First-principles data

crystal	symmetry	system	theory	remark	energy of substitution [eV]
Ga2Te5	I4/m	Zr substituting for Ga, 1 in 8	HSE06	doubtful: it includes the strain energy of another functional's geometry	0.10
potassium sodium copper arsenide (K3NaCu2As2)	Pm	Mg on the Na site, sublattice concentration 1/4	LDA	doubtful: it includes the strain energy of another functional's geometry	0.70
intermetallic PdGa5	I4/mcm	Au on the Pd site, sublattice concentration 1/4	PBEsol	-	1.19
Pt4Ni4Ge5Si3	Cm	Fe on the Ni site (next to 3 Ge and 3 Si), sublattice concentration 1/8	HSE06	doubtful: it includes the strain energy of another functional's geometry	1.33
Cr3Si-type Mo3Si	-	Ti on the Si site, sublattice concentration 1/8	r2SCAN+D3(BJ)-ATM+SOC	-	1.32
intermetallic MnAl12	Im-3	Cd on the Al site, sublattice concentration 1/24	PBEsol	-	0.60
Cd2SeTe	Pmc21	Sb on the Se site, sublattice concentration 1/8	PET-OMat-S+D3(BJ) (machine-learned potential)	-	1.82
yttrium cobalt phosphide (Y2Co12P7)	P-6	S on the P site (site 1 of 3), sublattice concentration 1/14	PET-OMat-S (machine-learned potential)	-	0.85
intermetallic Ta4CuGa	P4/mcc	W on the Ta site, sublattice concentration 1/16	PBEsol	-	0.52
calcium tin oxide (Ca2SnO4)	Pbam	Ba on the Ca site, sublattice concentration 1/8	optB88-vdW	doubtful: it includes the strain energy of another functional's geometry	1.64
Pt7AlGe2	I4/mmm	Sn substituting for Ge, 1 in 6	r2SCAN+SOC	doubtful: it includes the strain energy of another functional's geometry	0.24
stannite Cu2HgGeS4	I-42m	As substituting for Hg, 1 in 4	HSE06	doubtful: it includes the strain energy of another functional's geometry	2.10
copper gallium aluminum telluride (Cu2GaAlTe4)	I-42m	Hg on the Cu site, sublattice concentration 1/8	PET-OMat-S (machine-learned potential)	-	0.65
yttrium manganese boride (YMn2B2)	I4/mmm	C on the B site, sublattice concentration 1/10	MACE-MPA-0 (machine-learned potential)	-	-0.12
HfNb2WN2	P4mm	S substituting for N (next to 4 Hf, 1 Nb and 1 W), 1 in 8	r2SCAN	-	2.41
intermetallic SrAg4Zn	P-6m2	Pd on the Ag site (8-fold site), sublattice concentration 1/24	PET-OMat-S (machine-learned potential)	-	-0.53
L12 NbRu3	-	Lu on the Nb site, sublattice concentration 1/8	r2SCAN+SOC	doubtful	0.86
yttrium copper telluride (YCuTe2)	P2/m	Sb on the Te site (next to 2 Cu), sublattice concentration 1/16	HSE06	-	1.77
potassium sodium copper arsenide (KNaCuAs)	P21/m	Cd on the Cu site, sublattice concentration 1/8	BEEF-vdW	doubtful: it includes the strain energy of another functional's geometry	0.84
Ti5Rh3	P4/mmm	Hf substituting for Ti (site 1 of 3), 1 in 20	HSE06	-	0.16
gallium aluminum phosphide (Ga3Al2P5)	C2	Sn on the P site (site 3 of 3), sublattice concentration 1/15	optB86b-vdW	doubtful: it includes the strain energy of another functional's geometry	2.46
intermetallic RhSn2	I4/mcm	Cd on the Sn site, sublattice concentration 1/16	N12	doubtful: it includes the strain energy of another functional's geometry	0.62
defect chalcopyrite HgAl2S4	-	Zn on the Al site (site 2 of 2), sublattice concentration 1/16	MACE-MPA-0+D3(BJ) (machine-learned potential)	-	1.69
ZrV2Ga4	I4/mmm	Sc substituting for Zr, 1 in 4	HSE06	-	-0.03
Mn5Al8	R3m	V substituting for Mn (next to 8 Al and 4 Mn), 1 in 10	PET-OMat-S (machine-learned potential)	-	0.05
Ti3Si5C8	Pm	N on the C site (site 3 of 8), sublattice concentration 1/16	PET-OMat-S (machine-learned potential)	-	-2.66
intermetallic Zr2RuZn	P4/mmm	Pt on the Ru site, sublattice concentration 1/8	PBEsol	-	-0.49
palladium selenide (PdSe2)	Pbca	Lu on the Pd site, sublattice concentration 1/8	PET-MAD-S 1.6 (machine-learned potential)	-	-2.79
scandium indium nitride (ScIn5N6)	P31m	C on the N site (site 2 of 3), sublattice concentration 1/18	PBEsol	-	3.71
intermetallic ZrPdAg	P4/nmm	W on the Zr site, sublattice concentration 1/8	r2SCAN+SOC	doubtful	1.36
Zn6S5Te	R3	Se substituting for S (site 3 of 3), 1 in 20	PET-OMat-S (machine-learned potential)	-	0.25
intermetallic WMo7	R-3m	Mn on the Mo site (site 1 of 3), sublattice concentration 1/28	MS-B86bl	doubtful: it includes the strain energy of another functional's geometry	0.40